{"formula": "NbRuSi", "sg": "F-43m", "case": "on the lattice of VRuSi", "xc": "PBEsol", "mean distance to the closest neighbouring atom [Å]": 2.449, "mean bond length between the Nb site and its 4 nearest neighbours [Å]": 2.449}
{"formula": "Au2BiO4Sc", "sg": "P-3m1", "xc": "MACE-MPA-0 (machine-learned potential)", "G_VRH [GPa]": 26.92, "VRH Young's modulus [GPa]": 74.04, "elastic stiffness constant C11 [GPa]": 121.7, "elastic stiffness constant C12 [GPa]": 65.08, "elastic stiffness constant C13 [GPa]": 83.65, "elastic stiffness constant C33 [GPa]": 236.4}
{"formula": "matlockite (PbFCl)", "sg": "P4/nmm", "case": "-1.5% biaxial strain in the (001) plane", "xc": "PBEsol", "remark": "without LO-TO splitting", "highest-frequency Γ mode without LO–TO splitting [cm^-1]": 289}
{"formula": "H2KLiS2", "sg": "P-4m2", "case": "at 12 GPa", "xc": "PBEsol", "volume [A^3/atom]": 13}